Calculations on a Ge atom (bonded to 3 Si at 2.39 to 2.59 Å and 1 Ge at 2.51 Å; 2.1 Å from the defect's centre; 2.1 Å into the Si0.5Ge0.5 from the interface) at a Ge vacancy (charge -2; 0.7 Å into the Si0.5Ge0.5 from the interface) in a stack of pseudomorphic Si0.5Ge0.5 on Si(001) with r2SCAN ΔSCF on HSE06 geometries (remark: atoms' shifts narrowly missed their lab check; one small model of the interface) yield a core-level Ge 2p binding-energy shift (relative to the same atom without the defect) of -0.78 eV.